Calculated properties

With ωB97M-V/SMD//B3LYP-D4, we obtain for the aqueous cleavage of the Si-O bond of Si(CH(CH3)2)(OH)2-OSiH3 (a cluster model of a low-k film or a silane's monolayer) by OH⁻ (3 further explicit waters, etchant at 1 mol/L, associative path) (remark: this method missed its lab check) an electronic energy of the pre-reaction complex with respect to the separated reactants of -87.1 kJ/mol, an electronic energy of the Si–O bond-forming first transition state with respect to the separated reactants of -32.0 kJ/mol, a relative electronic energy of the adduct intermediate (separated reactants set to zero) of -55.3 kJ/mol, a TS2 electronic energy (Si-O bond breaks, vs. free reactants) of -44.4 kJ/mol and an electronic energy ΔE of the product complex referenced to the free reactants of -79.8 kJ/mol.